Calculated properties

Compound; Symmetry; System; Method; Remark; Result
Mg₂Rh₆C; Fm3̄m; -; rev-vdW-DF2; -; D(E) averaged from about 0.2 eV below to about 0.2 eV above EF 0.734 states/eV per atom
Mn₃Si; P6₃/mmc; -; DFT-PBEsol; not the ground state; "D(E) averaged from about 0.2 eV below to about 0.2 eV above EF 1.391 states/eV per atom; spin polarization near EF 44.41 %; arithmetic mean of the Voigt and Reuss shear moduli 63.53 GPa; modulus of elasticity (Hill average) 172.1 GPa; elastic constant C11 272.5 GPa; elastic constant C12 172.0 GPa"
Zr3ZnC; Pm-3m; -; DFT-HSE06; -; "D(E) averaged from about 0.2 eV below to about 0.2 eV above EF 0.390 states/eV per atom; arithmetic mean of the Voigt and Reuss shear moduli 103.9 GPa; modulus of elasticity (Hill average) 250.4 GPa; elastic constant C11 319.0 GPa; elastic constant C12 52.63 GPa; elastic constant C44 87.94 GPa"
orthorhombic MoB; -; +1.6% (001) biaxial strain, out-of-plane dimension fixed; DFT-HSE06; -; "D(E) averaged from about 0.2 eV below to about 0.2 eV above EF 0.364 states/eV per atom; mean Fermi speed 7.135 10⁵ m/s; energy relative to the unstrained structure 12.75 meV/atom; average in-plane normal stress (+ tensile, − compressive) 12.04 GPa"
TiFe₂Sn; Fm3̄m; lattice fixed to that of TiRu₂Sn; DFT-PBEsol; doubtful; "D(E) averaged from about 0.2 eV below to about 0.2 eV above EF 1.212 states/eV per atom; mean Fermi speed 2.232 10⁵ m/s; spin polarization near EF -31.02 %; maximum site-projected spin moment 1.537 μB"
FeGa; Cmcm; -; DFT (LDA); not the ground state; "D(E) averaged from about 0.2 eV below to about 0.2 eV above EF 1.045 states/eV per atom; mean Fermi speed 2.268 10⁵ m/s; spin polarization near EF -56.44 %; maximum site-projected spin moment 1.508 μB"
Sr₂Ag; Pnnm; -; r2SCAN+D3(BJ); -; D(E) averaged from about 0.2 eV below to about 0.2 eV above EF 0.688 states/eV per atom
MgLa₂Zn; Fm3̄m; -; DFT-PBEsol; -; "D(E) averaged from about 0.2 eV below to about 0.2 eV above EF 0.953 states/eV per atom; mean Fermi speed 3.767 10⁵ m/s; arithmetic mean of the Voigt and Reuss shear moduli 23.23 GPa; modulus of elasticity (Hill average) 59.09 GPa; elastic constant C11 57.28 GPa; elastic constant C12 36.13 GPa"
YHfAl; P4/nmm; -; DFT-HSE06; -; D(E) averaged from about 0.2 eV below to about 0.2 eV above EF 0.653 states/eV per atom
SrMgCu2Ag2; P-3m1; -; DFT-r2SCAN; -; D(E) averaged from about 0.2 eV below to about 0.2 eV above EF 0.388 states/eV per atom
TaNb₂Mo; Immm; lattice fixed to that of HfNb₂Mo; DFT-HSE06; -; "D(E) averaged from about 0.2 eV below to about 0.2 eV above EF 0.828 states/eV per atom; mean Fermi speed 5.151 10⁵ m/s"
MoCu₂Ag; P4/mmm; lattice fixed to that of MoPt₂Ag; MS-B86bl; -; "D(E) averaged from about 0.2 eV below to about 0.2 eV above EF 0.613 states/eV per atom; mean Fermi speed 4.312 10⁵ m/s"
Co₃PdC; Pm3̄m; -; HISS; -; "D(E) averaged from about 0.2 eV below to about 0.2 eV above EF 0.301 states/eV per atom; spin polarization near EF -57.23 %; maximum site-projected spin moment 2.231 μB"
ZrIr2; Cmmm; on the lattice of TiIr2; DFT (LDA); -; D(E) averaged from about 0.2 eV below to about 0.2 eV above EF 0.511 states/eV per atom
TaAg₂Cu₃; P4mm; at p = 4 GPa; DFT-PBEsol; -; D(E) averaged from about 0.2 eV below to about 0.2 eV above EF 0.501 states/eV per atom
PdCu₄; I4/m; +2.25% axial strain in the [001] direction; DFT-r2SCAN; -; "D(E) averaged from about 0.2 eV below to about 0.2 eV above EF 0.306 states/eV per atom; energy relative to the unstrained structure 1.552 meV/atom; uniaxial stress σ (positive in tension) 1.866 GPa"
Al₂GeSi; Cm; -; WC; -; D(E) averaged from about 0.2 eV below to about 0.2 eV above EF 0.426 states/eV per atom
L21 Fe₂GaV; -; ε_biax = -2.25% in the (001) plane; DFT (LDA); -; "D(E) averaged from about 0.2 eV below to about 0.2 eV above EF 0.236 states/eV per atom; mean Fermi speed 2.080 10⁵ m/s; energy relative to the unstrained structure 16.40 meV/atom; average in-plane normal stress (+ tensile, − compressive) -10.65 GPa"
Cu₅Si; P6̄2m; -; DFT-PBEsol; -; D(E) averaged from about 0.2 eV below to about 0.2 eV above EF 0.315 states/eV per atom
BaMg₄La; F4̄3m; -; BEEF-vdW; -; D(E) averaged from about 0.2 eV below to about 0.2 eV above EF 0.979 states/eV per atom
SrMg2Cu; R3m; -; DFT-HSE06; -; "D(E) averaged from about 0.2 eV below to about 0.2 eV above EF 0.578 states/eV per atom; mean Fermi speed 6.496 10⁵ m/s"
NbZr2; P6/mmm; on the lattice of HfZr2; DFT-PBEsol; -; "D(E) averaged from about 0.2 eV below to about 0.2 eV above EF 1.380 states/eV per atom; mean Fermi speed 3.196 10⁵ m/s"
ZrV₃C₄; Pm3̄m; lattice fixed to that of TaV₃C₄; WC; -; D(E) averaged from about 0.2 eV below to about 0.2 eV above EF 0.517 states/eV per atom
Ir₃Ga₂Al; P4/mmm; +1.5% (001) biaxial strain, out-of-plane dimension fixed; DFT-r2SCAN; doubtful: the average over energy may be far from the value at the Fermi level itself, and can even change the other way; D(E) averaged from about 0.2 eV below to about 0.2 eV above EF 0.420 states/eV per atom